Simulation summary

Compound  Symmetry  Case  Method  Remark  Result
A-lanthanum sesquioxide  -  (Ge_La–Ge_La) defect complex, charge +1, spin 1/2, about C1 symmetry, nucleus: O with 5 La at 2.42 to 2.82 Å, 3.31 Å from the atom with the most spin, mean of 2 alike  r2SCAN on HSE06 geometries  this charge is never the stable one  eQV_zz/h at the ¹⁷O nucleus 1.08 MHz; spin density integrated over the atom's Voronoi cell 0.032 electrons
thermal ALD of CuAl on Al/Cu-terminated η2-CuAl(001) (axes b < c < a) from [CuI]3, then Al(CH3)3  -  doses: 10 Pa for 2 s then 100 Pa for 10 s, with 5 s purges  a mean-field microkinetic model on r2SCAN+rVV10//rev-vdW-DF2 (worse than guessing on published processes)  this model missed its lab check; growth may be false or begin too cold, as the functionals may put it too far downhill; growth from the precursor alone may be false; saturation is unsure, as dense layers rebuild the surface; self-limited growth, off the film's composition  net Al gain per ALD cycle at a substrate temperature of 100 °C 0.11 atoms/nm²; net Cu gain per ALD cycle at a substrate temperature of 100 °C 7.9 atoms/nm²
TiRu  Pm-3m, cubic  O bound to the Ru vacancy  RPBE on rescaled r2SCAN geometries  not checked against measurements  log10 of the vacancy-to-host-atom ratio at which half of the oxygen is trapped at 100 °C -32.6; log10 of the vacancy-to-host-atom ratio at which half of the oxygen is trapped at 400 °C -18.2; log10 of the vacancy-to-host-atom ratio at which half of the oxygen is trapped at 800 °C -11.6
β-gallium sesquioxide  -  (Be_Ga–In_Ga) defect complex, charge 0, spin 1/2, on the Ga site with 4 O at a mean 1.84 Å and the Ga site with 6 O at a mean 2.00 Å, about C1 symmetry, nucleus: Be with 4 O at 1.61 to 1.84 Å, part of the defect, 1.84 Å from the atom with the most spin  DD-PBE0 on HSE06 geometries  -  isotropic ⁹Be HFCC a_iso 2.87 MHz; ⁹Be anisotropic hyperfine parameter b (A∥ = a + 2b) -1.21 MHz; e²qQ/h (⁹Be) 1.05 MHz; spin density integrated over the atom's Voronoi cell -0.007 electrons